Computed values

formula & symmetry & case & theory & remark & result \\
\hline
H-substituted In₂O₃ (Ia-3, 2.08% of O atoms replaced, dopant density 9.5×10²⁰ cm⁻³) & - & periodic array of neutral dopants, at the undoped r2SCAN lattice, no spin-orbit coupling & LAK on r2SCAN geometries & the same calculation in HSE06 missed its lab check & εF − εv 3.131 eV; optical band gap widening 1.229 eV; electron optical effective mass 0.440 mₑ; unscreened plasma frequency 1.73 eV \\
isolated system of one neutral helium atom and one neutral neon atom & - & lowest electronic state found, relative to the separate atoms & scalar-relativistic PBE0 & the same calculation in r2SCAN missed its lab check on noble gases' repulsion below 80 eV & interatomic potential at 2 Å 0.122 eV; interatomic potential at 2.2 Å 0.043 eV; interatomic potential at 2.4 Å 0.012 eV \\
isolated system of one neutral lithium atom and one neutral chromium atom & - & lowest electronic state found, classical scattering by the repulsive part of the potential, by centre-of-mass energy & scalar-relativistic MP2 & not checked against measurements; less sure, as one determinant describes the pair poorly & diffusion cross section at 100 eV 1.53 Å²; diffusion cross section at 300 eV 0.740 Å²; diffusion cross section at 1000 eV 0.297 Å²; diffusion cross section at 3000 eV 0.109 Å² \\
fluorinated (110)-oriented rutile SnO₂ with a surface fluorine concentration of 9.3 atoms nm⁻² & - & reaction Sn* + 4 F* + 4 SiCl4(g) → Sn vacancy + SnCl4(g) + 4 SiFCl3(g) at a top Sn atom (originally bonded to 5 O and 1 F), 1.29 nm² cell & RPBE//r2SCAN+rVV10 & r2SCAN+rVV10 missed its lab check on which materials etch; sensitive to the slab's thickness; the last uptake includes an O atom's return to its site & ΔE_rxn per atom removed (overall reaction) -0.54 eV \\
lone antimony adatom on suspended monolayer 1H-MoS₂ with a molybdenum monovacancy & - & at the transition state for passing through & r2SCAN+rVV10 & - & out-of-plane distance from the centre plane of the sheet 1.66 angstrom; q_Bader(Sb) 1.01 e; local magnetic moment on the Sb atom from Hirshfeld partitioning 0.61 μB; total magnetization 1 μB; distance of closest approach between Sb and S atoms 2.42 angstrom; deformation energy of the sheet 1.45 eV \\
amorphous SiO2 with 4.1 OH per nm² & - & HCOOH adsorbed, 1.45 nm² cell, gas at 10 Pa & transition-state theory on HSE06-D3(BJ)//r2SCAN+rVV10 & not checked against measurements; one patch of a glass that a learned potential made; the slab has a lower form & log10(equilibrium coverage) of the molecularly adsorbed species at 250 °C, as a fraction of sites and with reactions neglected -5.1 \\
P63mc 4H-SiC with 2.78% As occupancy of the Si sublattice (1.3×10²¹ cm⁻³) & - & periodic array of neutral dopants, site beside 4 C (quasi-cubic), at the undoped r2SCAN lattice, site symmetry 3m, no spin-orbit coupling & HSE06 on r2SCAN geometries & this method missed its lab check; another form is close in energy, and other methods may prefer it & m*_opt ∥ c (undoped host, rigid bands, same n) 0.695 mₑ; free-carrier optical mass for light polarized perpendicular to c (rigid-band host, equal electron concentration) 0.365 mₑ \\
gas-phase ion-pair formation e⁻ + nPrCOOH → CH2C(O)OH⁻ + C2H5⁺ + e⁻ & - & parent molecule: butyric acid & CCSD(T)//ωB97X-D3(BJ) & not checked against measurements & reaction threshold energy from thermochemistry at 0 K 9.97 eV \\
pristine Co(0001) & - & reaction EtOH → OEt* + H* (by O-H scission; EtOH = ethanol), 0.84 nm² cell, gas at 10 Pa & transition-state theory on r2SCAN+rVV10 & this method missed its lab check on sticking probabilities; with estimated vibrations & Arrhenius activation energy referenced to the adsorbed state at 250 °C 0.72 eV; log10 A (s⁻¹), reaction from the adsorbed state, 250 °C 12.8; base-10 logarithm of the unimolecular rate constant from the adsorbed state in s⁻¹ at 250 °C 5.9; log10 of the rate constant of the reverse reaction in s⁻¹ at 250 °C -2.8; log10 of the reaction probability at 250 °C -3.7 \\
polar orthorhombic (Pca21) HfO₂ with Mg on 3.12% of the cation sites and compensating vacancies on 1.56% of the O sites & - & (111) film at +3% biaxial strain, one quasi-random Hf31MgO63 cell, lowest unconstrained path found for polarization reversal in 32 formula units & r2SCAN+rVV10 & not checked against measurements & ΔEsw (switching barrier) 19.7 meV per formula unit \\
low-density amorphous InGaZnO₄ (4.75 g/cm³) & - & In atom (neighbours O at 2.07, 2.07, 2.11 and 2.20 Å; nearest metal Ga at 3.21 Å; 2.62 Å from the defect) at an O vacancy (charge +2; the missing O was bonded to 3 In; nearest metals In at 2.4 Å, In at 2.6 Å, In at 2.9 Å, Zn at 3.1 Å and In at 4.0 Å) & r2SCAN ΔSCF & not checked against measurements; a learned potential made the glass; without the cell's charged background, about 0.2 eV higher per unit of positive charge & In 3d BE shift vs. mean In BE of the defect-free film 0.73 eV \\
C_3≡Si• defect near the interface of SiO₂ on the polar faces of 4H-SiC & - & 0.8 Å into the 4H-SiC from interface 1, the Si face, (0001), of 4H-SiC against SiO2, total charge 0, reaction: Si-H + HF → Si-F + H2 & HSE06 + transition-state theory with a kT/h prefactor & one path at one site in one model; not checked against measurements & base-10 logarithm of the zero-point-corrected forward rate in s⁻¹ at 125 °C -4.6; base-10 logarithm of the zero-point-corrected forward rate in s⁻¹ at 400 °C 2.8; log10 kr (s⁻¹, ZPE-corrected, T = 125 °C) -13.0; log10 kr (s⁻¹, ZPE-corrected, T = 400 °C) -2.2 \\
gas-phase reaction Ti(nPr)Cl3 → TiCl3 + nPr & - & - & ωB97M-V//PBE0-D3(BJ) & unsure, as CCSD(T) disagrees & BDE at 298 K 196.3 kJ/mol; ΔGr at 298 K and 1 bar 142 kJ/mol; ΔGr at 500 K and 1 bar 103 kJ/mol; ΔGr at 700 K and 1 bar 65 kJ/mol \\
bare Mo(110) & - & tricarbonyl(trimethylenemethane)ruthenium adsorbed, 1.12 nm² cell & RPBE//r2SCAN+rVV10 & not checked against measurements; the adsorbed molecule has a nearly broken bond & non-dissociative adsorption energy (negative if bound) -2.61 eV \\
amorphous In-Ga-Zn oxide (In:Ga:Zn = 1:1:4) & - & O atom (bonded to 1 Ga and 3 Zn; 2.74 Å from the defect) at an O vacancy holding one H (charge +1; as H on metal; the missing O was bonded to 1 In and 3 Zn; nearest metals Zn at 1.7 Å, Zn at 1.9 Å, In at 2.2 Å, Zn at 2.5 Å and Ga at 3.6 Å) & LAK on r2SCAN geometries & such values missed their lab check; a learned potential made the glass & nuclear quadrupole coupling constant C_Q of ¹⁷O -3.02 MHz \\
amorphous indium gallium zinc oxide with an atomic ratio of In:Ga:Zn = 2:2:1 & - & O atom (bonded to 1 In, 1 Ga and 2 Zn; 3.51 Å from the defect) at interstitial H (charge -1; as H on metal; nearest metals Ga at 1.6 Å, Ga at 2.4 Å, Zn at 2.5 Å, Zn at 3.0 Å and In at 3.5 Å) & LAK on r2SCAN geometries & such values missed their lab check; a learned potential made the glass; usually not the lowest form at this charge; includes a lasting rearrangement of the glass & nuclear quadrupole coupling constant C_Q of ¹⁷O 2.22 MHz \\
electron-induced heterolytic cleavage BrCN → CBr⁻ + N⁺ in the gas phase & - & parent molecule: cyanogen bromide & ωB97M-V//ωB97X-D3(BJ) & not checked against measurements & reaction threshold energy from thermochemistry at 0 K 21.17 eV \\
VN (vanadium nitride) & No. 187 & aluminum diffusion by exchange with a vacancy, on V's site, paired with a vacancy of V, rich limits set by the pure elements or spontaneous vacancies, ignoring other compounds & r²SCAN & this method missed its lab check; a structure wasn't relaxed in its final electronic state; diffusion in real samples may be far faster & activation energy of diffusion with equilibrium vacancies, V-rich 6.58 eV; activation energy of diffusion with equilibrium vacancies, N-rich 3.87 eV \\
aqueous half-reaction [Cu(C3H4N2)2(H2O)4]²⁺ + e⁻ ⇌ [Cu(C3H4N2)2]⁺ + 4 H2O & - & ligand, in any protonation state: pyrazole & PBE0-D3(BJ)/SMD//B3LYP-D4 with 12 explicit outer waters & the method's mean absolute error on like measurements is 0.19 V & standard reduction potential on the SHE scale 0.41 V \\
GaMe3 adsorbed on hydroxylated wurtzite ZnO(10-10), with 3.0 terminal OH, 3.0 bridging OH and 3.0 H2O per nm² & - & coverage 0.75 per nm², intact & r2SCAN+rVV10 & a bond of the surface opens & Q_Bader(adsorbate), net -0.08 e; ΔE_vac on adsorption 0.69 eV \\
amorphous HfO₂ surface with an OH density of 6.7 nm⁻² & - & reaction O-[C3H7Cl2Si]* + HfCp(NMe2)3 → O-Hf(C5H5)(NMe2)2* + [C3H7Cl2Si]NMe2* (HfCp(NMe2)3 = (cyclopentadienyl)tris(dimethylamido)hafnium) at a full inhibitor layer of trichloro(propyl)silane (bound by Si(nPr)Cl3 + H* → SiC3H7Cl2* + HCl; 2.5 per nm²), less one molecule per cell,, 1.19 nm² cell & optB88-vdW//r2SCAN+rVV10 & not checked against measurements; one patch of a glass that a learned potential made; other bonds change too & ΔEr for forming the adsorbed products from the non-interacting reactants -1.11 eV \\
interstitial metal atom, Li, in organosilicate low-k dielectric (SiCOH) with [CH3]/[Si] = 2/3 & - & charge +1, Fermi level at mid-gap, mean over cells' lowest sites & DD-PBE0 on r2SCAN geometries & not checked against measurements; the glass is a bond-switching model & solution energy relative to a free lithium atom -3.62 eV \\
near-interface oxygen vacancy in a-HfO₂/a-In₂O₃ & - & 6.5 Å into the amorphous In2O3 from interface 2, at a site bonded to 4 In & HSE06 & one site in one model; one charge is only metastable; the glass itself may hold the carrier; not converged with the cell's size; a lower structure may be missing; this method missed its lab check & trap energy ET − EV for the +2/0 transition, with respect to the a-HfO₂ valence band 2.54 eV; thermodynamic transition level (+2/0), energy below the conduction band minimum of amorphous HfO₂ 3.02 eV \\
CH₂-bridged OSG (SiCOH) with CH₂ at 25% of the bridging sites (modeled as Si₃₂C₁₆O₄₈H₃₂) & - & one HCl molecule, at one cell's bottleneck, centred 1.45 Å from the nearest atom of the undisturbed glass, closest contact H to O 1.93 Å & r2SCAN+rVV10 & not checked against measurements; the glass is a bond-switching model; what the saddle joins is unconfirmed; a lower path may be missing; the top is approximate, as no saddle converged & overall permeation barrier along the optimal minimum-energy path (MEP) through the glass, referenced to the isolated gas species 0.47 eV; Ea for diffusion (highest transition state on the easiest route through the glass vs. the most stable site) 0.98 eV; ZPVE contribution to the permeation energy barrier 0.06 eV \\